Calculated properties

Formula; Space group; Method; net magnetic moment μ [μB per atom]
Cd₄TiCaSb₄; P2/m; LDA; 0.2